First-principles data

Q: What does DFT (r2SCAN) give for an O atom (bonded to 4 In; 3.02 Å from the defect) at an O vacancy (charge 0; the missing O was bonded to 3 In and 1 Ga; nearest metals In at 2.0 Å, In at 2.1 Å, In at 2.1 Å, Ga at 2.3 Å and Ga at 4.0 Å) in amorphous In-Ga oxide (In:Ga = 2:1) (remark: such values missed their lab check; a learned potential made the glass; it may ionize in a larger cell)?
A: The ¹⁷O quadrupolar coupling constant C_Q is -1.59 MHz and the quadrupole asymmetry parameter η is 0.21.

Task: estimate the HSE06 on r2SCAN geometries result for an O atom (bonded to 3 In and 1 Zn at 2.04 to 2.23 Å) in amorphous In-Zn oxide (In:Zn = 2:1) (defect-free, quenched sample 7) (remark: such values missed their lab check; a learned potential made the glass).
Answer: ¹⁷O quadrupolar coupling constant C_Q 2.46 MHz

Q: What does DFT (r2SCAN) give for an O atom (bonded to 2 In and 2 Ga at 1.97 to 2.25 Å) in amorphous In-Ga-O with In:Ga = 1:2 (pristine, quenched model 7) (remark: such values missed their lab check; a learned potential made the glass)?
A: The ¹⁷O quadrupolar coupling constant C_Q is -2.11 MHz and the quadrupole asymmetry parameter η is 0.66.

Q: What does LAK on r2SCAN geometries give for an O atom (neighbours Ga at 1.84 Å (which has 4 O), In at 2.11 Å (3 O), In at 2.13 Å (5 O); 1.97 Å from the defect) at an O vacancy with one H 3.4 Å away (charge -1; as H on metal; the missing O was bonded to 3 In and 1 Ga; the metals nearest to the vacant site are In at 1.5 Å, In at 2.0 Å, Ga at 2.2 Å, In at 3.3 Å and Ga at 3.6 Å) in amorphous In-Ga oxide (In:Ga = 1:1) (remark: such values missed their lab check; a learned potential made the glass; metals trap two of the electrons, and in HSE06 such forms are almost never as stable as charge +1)?
A: The ¹⁷O quadrupolar coupling constant C_Q is 4.54 MHz and the quadrupole asymmetry parameter η is 0.17.

Task: estimate the DFT (r2SCAN) result for an O atom (bonded to 3 Ga; to 3 Ga and 1 Zn without the defect; 3.50 Å from the defect) at an O vacancy (charge +2; the missing O was bonded to 3 Ga; nearest metals Ga at 2.5 Å, Ga at 3.3 Å, Zn at 3.3 Å, Zn at 3.4 Å and Ga at 3.5 Å) in amorphous Ga-Zn-O with Ga:Zn = 2:1 (remark: such values missed their lab check; a learned potential made the glass; includes a lasting rearrangement of the glass).
Answer: ¹⁷O quadrupolar coupling constant C_Q 4.52 MHz and quadrupole asymmetry parameter η 0.62

Task: estimate the HSE06 on r2SCAN geometries result for an O atom (bonded to 1 In and 2 Ga at 1.82 to 2.17 Å) in In-Ga-Zn oxide (amorphous, 1:4:1 metal atomic ratio) (pristine, quenched model 5) (remark: such values missed their lab check; a learned potential made the glass).
Answer: ¹⁷O quadrupolar coupling constant C_Q 5.61 MHz

Task: estimate the DFT (r2SCAN) result for an O atom (bonded to 1 In and 2 Ga; to 2 In and 2 Ga without the defect; 3.80 Å from the defect) at an O vacancy (charge +2; the missing O was bonded to 1 In and 2 Ga; nearest metals Ga at 2.1 Å, Ga at 2.4 Å, In at 2.5 Å, Ga at 3.6 Å and Ga at 3.6 Å) in amorphous In-Ga-O with In:Ga = 1:5 (remark: such values missed their lab check; a learned potential made the glass; includes a lasting rearrangement of the glass; the sign means little, as η is near 1).
Answer: ¹⁷O quadrupolar coupling constant C_Q -3.84 MHz and quadrupole asymmetry parameter η 0.92

Task: estimate the LAK on r2SCAN geometries result for an O atom (bonded to 2 Ga; to 2 Ga and 1 Zn without the defect; 1.47 Å from the defect) at interstitial H (charge +1; as a hydroxyl; nearest metals Ga at 2.3 Å, Zn at 2.3 Å, Ga at 2.7 Å, Ga at 3.0 Å and Ga at 3.6 Å) in amorphous Ga-Zn-O with Ga:Zn = 5:1 (remark: such values missed their lab check; a learned potential made the glass; the sign means little, as η is near 1).
Answer: ¹⁷O quadrupolar coupling constant C_Q -5.15 MHz

Task: estimate the DFT (r2SCAN) result for an O atom (bonded to 3 Ga; 2.75 Å from the defect) at an O vacancy holding two H (charge +2; as one H on metal and a hydroxyl; the missing O was bonded to 3 Ga; nearest metals Ga at 1.7 Å, Ga at 2.1 Å, Ga at 2.9 Å, Ga at 3.3 Å and Ga at 3.4 Å) in amorphous Ga2O3 (remark: such values missed their lab check; a learned potential made the glass).
Answer: ¹⁷O quadrupolar coupling constant C_Q 6.24 MHz and quadrupole asymmetry parameter η 0.49

Q: What does LAK on r2SCAN geometries give for an O atom (neighbours Ga at 1.80 Å (which has 4 O), Ga at 1.86 Å (4 O), Ga at 2.27 Å (4 O); 2.59 Å from the defect) at an O vacancy (charge 0; the missing O was bonded to 2 In and 1 Ga; nearest metals Ga at 1.4 Å, In at 2.0 Å, In at 2.0 Å, Ga at 3.1 Å and Zn at 3.1 Å) in low-density non-crystalline InGaZnO4 (mass density 4.75 g/cm³) (remark: such values missed their lab check; a learned potential made the glass)?
A: The ¹⁷O quadrupolar coupling constant C_Q is 5.17 MHz and the quadrupole asymmetry parameter η is 0.46.